1. bismuth indium selenide (Bi2In2Se5) (P3m1): evGW0 computed E_g 1.03 eV
2. Pm2Mg3Hg3 intermetallic (R3m): phonons alone in r²SCAN, at 300 K electronic mean free path ℓ at T = 300 K calculated with r²SCAN 7.8 nm
3. SrCa3O4 (Pm-3m): HSE06 computed minimum direct energy gap 5.02 eV
4. YPt2In intermetallic (P6_3/mmc): r²SCAN v_F (rms) 5.57 10⁵ m/s, ω_p,a 5.05 eV, plasma frequency along the b axis 5.05 eV, c-axis plasma energy ħω_p 4.29 eV